AlN(0001) with 0.75 ML NH2 + 0.25 ML NH3 on the surface Al atoms, tricarbonyl(trimethylenemethane)ruthenium adsorbed, 1.00 nm² cell / transition-state theory on HSE06-D3(BJ)//r2SCAN+rVV10 (remark: not checked against measurements; the polar slab has an unscreened field) / Arrhenius activation energy for molecular desorption (250 °C): 0.43 eV / log10 of the molecular desorption rate constant in s⁻¹ at 150 °C: 11.8 / log10 of the molecular desorption rate constant in s⁻¹ at 250 °C: 12.8
pristine TiN(100) surface, reaction HfCl4 → HfCl3* + Cl* (dissociative adsorption), 1.16 nm² cell / r2SCAN+rVV10 / ΔE_ZPE of adsorption, prior to reaction: 0.04 eV